Within r2SCAN, rhombohedral Zn2HgO3 in R-3m (remark: without LO-TO splitting) is found to have a maximum zone-center phonon frequency (no LO-TO splitting) of 673 cm⁻¹.
hexagonal CrAl2 in P6/mmm was studied in MACE-MPA-0 (machine-learned potential), where its atomic volume equals 13.8 Å³/atom.
Within rVV10, monoclinic ZrTiSe4 in P2/m is found to have a softest optical mode frequency at q = 0 (negative if unstable) of -72.11 cm⁻¹.
Within r2SCAN, YInO3 in Cm is found to have an electron effective mass m* of 0.35 m₀.
cubic NaRa2O6Br in Fm-3m (-1% biaxial strain in the (001) plane) was studied in r2SCAN, where its E(ε) − E(0) equals 1.398 meV atom⁻¹ and its average in-plane stress (σxx + σyy)/2 (tensile > 0) equals -1.552 GPa.
monoclinic RbSnInBr4Cl2 in C2 was studied in PBEsol, where its orientationally averaged electronic relative permittivity εr,∞ equals 3.419 and its zero-frequency electronic refractive index (directional average) equals 1.849.
Within r2SCAN+rVV10, stannite-type Cu2MnSnSe4 (+2% biaxial strain in the (001) plane, other dimensions held) is found to have a D(E) averaged from about 0.2 eV below to about 0.2 eV above EF of 0.048 states/eV per atom, a spin polarization around the Fermi energy of 64.76 % and a largest local magnetic moment (spin contribution) of 4.451 Bohr magnetons.
Within r2SCAN, monoclinic CrCo3Ni in Cm (remark: doubtful) is found to have a ΔEf of 0.11 eV/atom.